Computed values

ωB97M-V//PBE0-D3(BJ) predicts that the gas-phase reaction Al(CH3CH(CH2)CH3)F2 → Al(CH3CHCH2)F2 + CH3 (remark: not checked against measurements) has a ΔHr(T = 298 K) of 339.9 kJ mol⁻¹.